B2PAs (Cm), neutral As-site vacancy (VAs), under +1.2% of biaxial strain in the (10-10) plane ({211} on the underlying cubic axes), 36-atom cell, from the pure elements | rev-vdW-DF2 (remark: doubtful: it includes the strain energy of another functional's geometry) | formation energy 5.08 eV
V2WB6 (P6/mmm), neutral V vacancy, 27-atom cell, from the pure elements | r2SCAN meta-GGA | formation energy 1.22 eV